DFT results

compound, functional, remark, minimum Nb-Nb bond length between adsorbate and surface [Å], smallest bond length between Nb of the adsorbate and Si of the surface [Å], smallest bond length between F of the adsorbate and Si of the surface [Å], maximum Nb–F bond distance in the adsorbate [Å]
NbF4 adsorbed on Si-terminated NbSi2(10-12), rev-vdW-DF2, "some starts fell apart, so it may be short-lived", 2.74, 2.91, 1.72, 2.31